Calculated properties

CuInSn (F-43m), (110) surface, 13.4 Å film by DFT (LDA) → density of states N(E) averaged over approximately EF ± 0.2 eV 0.348 states/eV per atom
Hf6InN (R-3) by SOGGA11 → density of states N(E) averaged over approximately EF ± 0.4 eV 0.800 states/eV per atom
BaSrAg2Sb2 (P-3m1, #164), neutral vacant Sb site (Va_Sb), 24-atom cell, chemical potentials of the pure elements by DFT-PBEsol → defect formation enthalpy ΔHf 3.07 eV
Ag4Hg2Ge2Te3SSe4 (P1, #1) by vdW-DF-cx (remark: doubtful: it includes the strain energy of another functional's geometry) → excess enthalpy over a mechanical mixture of C2 Ag2HgGeS2Se2 and C2 Ag2HgGeTe2Se2 8.332 meV/atom
LaNi4Cu (P-6m2, #187), neutral vacant Cu site (Va_Cu), 36 atoms/cell by DFT-r2SCAN → density of states N(E) averaged over approximately EF ± 0.4 eV 0.789 states/eV per atom, spin polarization near EF -45.24 %, largest atomic spin magnetic moment 0.369 μ_B
rutile stannic oxide, Ir-for-Sn substitution (Ir_Sn), 1 of 8 replaced by PBEsol+SOC (remark: doubtful: the moment doesn't fit the electron count, so bands are partly filled on this k-mesh) → net spin magnetisation per cell 0.621 μ_B, largest atomic spin magnetic moment 0.387 μ_B, highest atom-resolved orbital moment mL in absolute value 0.274 μ_B
Mn2Co2SiGe (P-6m2), (11-20) surface, 6.0 Å film by PBEsol+DMFT → largest paramagnetic-state d-shell local moment at long times 3.016 μ_B, largest unscreened (instantaneous) d-shell local moment 3.293 μ_B
Mg5ZnGa6 (Immm, #71) by DFT (LDA) → density of states N(E) averaged over approximately EF ± 0.4 eV 0.339 states/eV per atom